β-Si3N4, iridium interstitial, charge +2, spin 1/2, about Ci symmetry, nucleus: N with 3 Si at 1.78 to 1.80 Å and 1 Ir at 2.26 Å, 2.26 Å from the atom with the most spin, mean of 2 alike; r2SCAN on HSE06 geometries (remark: in a test radical the isotropic part was over 25% off the all-electron value); a_iso(¹⁴N) 1.66 MHz; ¹⁴N dipolar HFCC A_dip (A∥ = A_iso + 2A_dip) 0.32 MHz
wurtzite GaN [P63mc], Mn on Ga's site next to Zn on Ga's site, charge +1, spin 1, about Cs symmetry, nucleus: N with 1 Mn at 1.75 Å, 2 Ga at 2.02 Å and 1 Zn at 2.18 Å, 1.75 Å from the atom with the most spin; r2SCAN on HSE06 geometries (remark: in a test radical the isotropic part was over 25% off the all-electron value); a_iso(¹⁴N) -1.06 MHz; ¹⁴N dipolar HFCC A_dip (A∥ = A_iso + 2A_dip) -1.86 MHz
wurtzite AlN [P63mc], B on Al's site next to O on N's site, charge 0, spin 1/2, about Cs symmetry, nucleus: N with 1 B at 1.59 Å and 3 Al at 1.92 Å, 1.59 Å from the atom with the most spin, mean of 2 alike; r2SCAN on HSE06 geometries (remark: in a test radical the isotropic part was over 25% off the all-electron value); a_iso(¹⁴N) 15.9 MHz; ¹⁴N dipolar HFCC A_dip (A∥ = A_iso + 2A_dip) 2.43 MHz
h-BN, defect pair of magnesium replacing boron and oxygen replacing nitrogen, at the measured lattice, charge -1, spin 1/2, about Cs symmetry, nucleus: N with 3 B at 1.43 to 1.45 Å, 4.11 Å from the atom with the most spin, mean of 2 alike; DD-PBE0 on HSE06 geometries; a_iso(¹⁴N) 0.66 MHz; ¹⁴N dipolar HFCC A_dip (A∥ = A_iso + 2A_dip) 0.13 MHz; ¹⁴N nuclear quadrupole coupling constant 0.21 MHz; spin density integrated over the atom's Voronoi cell 0.002 electrons